Calculated properties

Calculations on GeSnC2 (P-6m2) with LDA yield a formation energy of 1.32 eV/atom.